DFT results

formula & case & functional & remark & In 1s binding energy shift without final-state effects, relative to the In average in the defect-free film [eV] & initial-state In 1s core-level binding energy shift relative to the same atom in the defect-free structure [eV] \\
\hline
amorphous InGaZnO4 & In atom (bonded to 5 O; to 6 O without the defect; 2.41 Å from the defect) at an O vacancy holding two H (charge +2; as one H on metal and a hydroxyl; the missing O was bonded to 3 In and 1 Zn; nearest metals In at 2.0 Å, In at 2.3 Å, In at 2.4 Å, Zn at 2.4 Å and Zn at 3.0 Å) & r2SCAN & not checked against measurements; a learned potential made the glass; without the cell's charged background, about 0.2 eV higher per unit of positive charge; with the core hole its sign may differ & 0.51 & 0.60 \\